Calculated properties

product complex of the gas-phase ligand exchange SiH2Cl2 + Al(N(CH3)2)3 → SiH2ClN(CH3)2 + Al(N(CH3)2)2Cl, 2S+1 = 1
functional: PBE0-D3(BJ)//ωB97X-D3(BJ)
remark: not checked against measurements
H − H(separated reactants) at 298 K: -188.3 kJ mol⁻¹

product complex of the gas-phase silylation Pt(CH3)3Cp + SiH4 → Pt(SiH3)(CH3)3 + CpH, 2S+1 = 1
functional: r²SCAN-D4//ωB97X-D3(BJ)
remark: not checked against measurements
H − H(separated reactants) at 298 K: -18.6 kJ mol⁻¹

pre-reaction complex of the gas-phase ligand exchange MoOCl3 + SiH(CH3)3 → MoH(O)Cl2 + SiCl(CH3)3, total electron spin 1/2
functional: PW6B95-D3(BJ)//ωB97X-D3(BJ)
remark: not checked against measurements
H − H(separated reactants) at 298 K: -53.6 kJ mol⁻¹

the product complex of the gas-phase silylation Hf(CH3O)4 + Si2H6 → Hf(CH3O)3(SiH3) + SiH3OCH3, singlet
functional: ωB97M-V//ωB97X-D3(BJ)
remark: not checked against measurements
H − H(separated reactants) at 298 K: -1.5 kJ mol⁻¹

the product complex of the gas-phase protolysis Al(CH3CH(CH3)O)(CH3)2 + HCl → Al(CH3)2Cl + CH3CH(CH3)OH, singlet
functional: ωB97M-V//ωB97X-D3(BJ)
remark: not checked against measurements
H − H(separated reactants) at 298 K: -131.1 kJ mol⁻¹

reactant complex of the gas-phase reaction CoCp(CO) + SiF(OH)(OSiH3)2 → CoH(OSiF(OSiH3)2)Cp(CO), triplet; second reactant: a molecular model of a silanol beside a fluoride; surface modeled: silica
functional: PW6B95-D3(BJ)//ωB97X-D3(BJ)
remark: not checked against measurements
H − H(separated reactants) at 298 K: -46.8 kJ mol⁻¹

the product complex of the gas-phase protolysis Ru(C2H5)Cp(CO)2 + N2H4 → Ru(NH2NH)(C2H5)(CO)2 + CpH, singlet
functional: PW6B95-D3(BJ)//ωB97X-D3(BJ)
remark: not checked against measurements
H − H(separated reactants) at 298 K: 73.7 kJ mol⁻¹

product complex of the gas-phase ligand exchange Nb((CH3)3CN)(N(CH3)2)3 + SiH2Cl2 → Nb((CH3)3CN)(N(CH3)2)2Cl + SiH2ClN(CH3)2, 2S+1 = 1
functional: ωB97M-V//ωB97X-D3(BJ)
remark: not checked against measurements
H − H(separated reactants) at 298 K: -147.3 kJ mol⁻¹

reactant complex for MoOF4(g) + SiH(OSiH3)3(g) → MoO(Si(OSiH3)3)F3(g) + HF(g), singlet; second reactant: a molecular model of a hydride; surface modeled: silica
functional: PBE0-D3(BJ)//ωB97X-D3(BJ)
remark: not checked against measurements
H − H(separated reactants) at 298 K: -50.6 kJ mol⁻¹

pre-reaction complex of the gas-phase oxidative addition Pt(CH3)2 + SiH2Cl2 → PtH(SiHCl2)(CH3)2, 2S+1 = 1
functional: r²SCAN-D4//ωB97X-D3(BJ)
remark: not checked against measurements
H − H(separated reactants) at 298 K: -85.6 kJ mol⁻¹

the reactant complex of the gas-phase reaction HfCp2Cl2 + B(OH)(OSiH3)2 → Hf(OB(OSiH3)2)Cp2Cl + HCl, singlet; second reactant: a molecular model of boron's hydroxyl; surface modeled: silica
functional: r²SCAN-D4//ωB97X-D3(BJ)
remark: not checked against measurements
H − H(separated reactants) at 298 K: -28.9 kJ mol⁻¹

intermediate of the gas-phase ligand exchange NiCp2 + AlCl3 → NiCpCl + AlCpCl2, triplet PES, product bonds already made and reactant bonds still in place
functional: ωB97M-V//ωB97X-D3(BJ)
remark: not checked against measurements
H − H(separated reactants) at 298 K: -60.9 kJ mol⁻¹

gas-phase reactant complex for MoO2Br2 + Si(NH2)4 → MoO(NHSi(NH2)3)(OH)Br2, singlet; second reactant: a molecular model of an amino group; surface modeled: silicon nitride
functional: PW6B95-D3(BJ)//ωB97X-D3(BJ)
remark: not checked against measurements
H − H(separated reactants) at 298 K: -106.6 kJ mol⁻¹

product complex of the gas-phase protolysis RuCp2 + HCl → RuCpCl + CpH, 2S+1 = 1
functional: r²SCAN-D4//ωB97X-D3(BJ)
remark: not checked against measurements
H − H(separated reactants) at 298 K: 31.5 kJ mol⁻¹

WOF4···N2H4 reactant complex on the gas-phase addition pathway to W(NH2NH)(OH)F4, 2S+1 = 1
functional: PW6B95-D3(BJ)//ωB97X-D3(BJ)
remark: not checked against measurements
H − H(separated reactants) at 298 K: -76.3 kJ mol⁻¹

the reactant complex of the gas-phase abstraction Ru(Me-amd)2(CO)2 + H → Ru(CH3NC(CH3)NCH2)(Me-amd)(CO)2 + H2, doublet; Me-amd: N,N'-dimethylacetamidinate
functional: r²SCAN-D4//ωB97X-D3(BJ)
remark: not checked against measurements
H − H(separated reactants) at 298 K: -3.2 kJ mol⁻¹

pre-reaction complex of the gas-phase insertion PtCl2(CO)2 + SiF2 → Pt(SiClF2)Cl(CO)2, 2S+1 = 1
functional: ωB97M-V//ωB97X-D3(BJ)
remark: not checked against measurements
H − H(separated reactants) at 298 K: -30.3 kJ mol⁻¹

reactant-side complex on the gas-phase pathway from HfCl4 + SiF(OH)(OSiH3)2 to Hf(OSiF(OSiH3)2)Cl3 + HCl, singlet; second reactant: a molecular model of a silanol beside a fluoride; surface modeled: silica
functional: PW6B95-D3(BJ)//ωB97X-D3(BJ)
remark: not checked against measurements
H − H(separated reactants) at 298 K: -76.0 kJ mol⁻¹

reactant-side complex on the gas-phase abstraction pathway from NbF5 + H to NbF4 + HF, total electron spin 1/2
functional: PW6B95-D3(BJ)//ωB97X-D3(BJ)
remark: not checked against measurements
H − H(separated reactants) at 298 K: -0.4 kJ mol⁻¹

pre-reactive complex in the gas-phase reaction of AlF3 with (CH3)2NNH2 forming Al(CH3N(CH3)NH)F2 and HF, 2S+1 = 1
functional: PBE0-D3(BJ)//ωB97X-D3(BJ)
remark: not checked against measurements
H − H(separated reactants) at 298 K: -182.9 kJ mol⁻¹

pre-reaction complex of the gas-phase oxidative addition PtCl2(CO) + HI → PtHCl2I(CO), 2S+1 = 1
functional: r²SCAN-D4//ωB97X-D3(BJ)
remark: not checked against measurements
H − H(separated reactants) at 298 K: -87.1 kJ mol⁻¹

intermediate complex in the ligand exchange NbF5 + TiCl4 → NbClF4 + TiCl3F in the gas phase, S = 0, new bonds formed and old bonds not yet broken
functional: PBE0-D3(BJ)//ωB97X-D3(BJ)
remark: not checked against measurements
H − H(separated reactants) at 298 K: -28.1 kJ mol⁻¹

the product complex of the gas-phase reaction Hf(CH3O)(MeCp)2(CH3) + B(OH)(OSiH3)2 → Hf(OB(OSiH3)2)(MeCp)2(CH3) + CH3OH, singlet; second reactant: a molecular model of boron's hydroxyl; surface modeled: silica
functional: ωB97M-V//ωB97X-D3(BJ)
remark: not checked against measurements
H − H(separated reactants) at 298 K: -59.5 kJ mol⁻¹

the reactant complex of the gas-phase oxidative addition RhCl(PF3) + N2H4 → Rh(NH2)2Cl(PF3), triplet
functional: r²SCAN-D4//ωB97X-D3(BJ)
remark: not checked against measurements
H − H(separated reactants) at 298 K: -115.4 kJ mol⁻¹

the product complex of the gas-phase reaction RuCp2 + SiF(OSiH3)3 → RuCpF + Si(OSiH3)3(cyclo[CHCHCHCHCH]), singlet; second reactant: a molecular model of a fluoride; surface modeled: silica
functional: PBE0-D3(BJ)//ωB97X-D3(BJ)
remark: not checked against measurements
H − H(separated reactants) at 298 K: 205.9 kJ mol⁻¹

an intermediate of the gas-phase ligand exchange NbBr5 + BH3 → NbHBr4 + BH2Br, singlet, with both the old and the new bonds
functional: PW6B95-D3(BJ)//ωB97X-D3(BJ)
remark: not checked against measurements
H − H(separated reactants) at 298 K: -84.5 kJ mol⁻¹

reactant complex of the gas-phase reaction Mo(MeCp)(CO)(NO) + Si(OH)(NH2)3 → MoH(OSi(NH2)3)(MeCp)(CO)(NO), singlet; second reactant: a molecular model of a silanol on nitride; surface modeled: silicon nitride
functional: ωB97M-V//ωB97X-D3(BJ)
remark: not checked against measurements
H − H(separated reactants) at 298 K: -162.3 kJ mol⁻¹

product complex of the gas-phase protolysis Rh(C2H4)2Cp + N2H4 → Rh(NH2NH)(C2H4)2 + CpH, 2S+1 = 1
functional: PW6B95-D3(BJ)//ωB97X-D3(BJ)
remark: not checked against measurements
H − H(separated reactants) at 298 K: 79.7 kJ mol⁻¹

intermediate complex in the ligand exchange RhCl(CO)2 + AlH3 → RhH(CO)2 + AlH2Cl in the gas phase, S = 0, new bonds formed and old bonds not yet broken
functional: PBE0-D3(BJ)//ωB97X-D3(BJ)
remark: not checked against measurements
H − H(separated reactants) at 298 K: -241.8 kJ mol⁻¹

reactant complex of the gas-phase ligand exchange MoH2Cp2 + Al(CH3)2Cl → MoHCp2Cl + AlH(CH3)2, 2S+1 = 1
functional: ωB97M-V//ωB97X-D3(BJ)
remark: not checked against measurements
H − H(separated reactants) at 298 K: -89.2 kJ mol⁻¹

entrance-channel complex of the gas-phase PtCl2(CO)2 + SiH3 → PtCl(CO)2 + SiH3Cl abstraction, total electron spin 1/2
functional: ωB97M-V//ωB97X-D3(BJ)
remark: not checked against measurements; strong spin-orbit coupling is left out
H − H(separated reactants) at 298 K: -76.8 kJ mol⁻¹

reactant complex of the gas-phase oxidative addition Ir(C2H4)Cp + NH3 → IrH(C2H4)(NH2)Cp, 2S+1 = 1
functional: PBE0-D3(BJ)//ωB97X-D3(BJ)
remark: not checked against measurements
H − H(separated reactants) at 298 K: -119.7 kJ mol⁻¹